Computed values

Ti3Ir2Pt, film with its surfaces parallel to the (101) planes, ~11 Å thick ({301} of the parent tetragonal lattice), outermost Ir replaced by Rh
functional: r²SCAN
workfunction: 4.03 eV

FeCo5 [P-62m], (10-10) surface plane, 14.8 Å thin film
functional: GGA-PBEsol
workfunction: 4.53 eV

NbNi2 [I4/mmm], (001) surface plane, 7.8 Å thin film
functional: r²SCAN
workfunction: 5.08 eV

Cs2BiF6 [P-3m1], (10-10) surface plane, 16.8 Å thin film
functional: HSE06
workfunction: 5.31 eV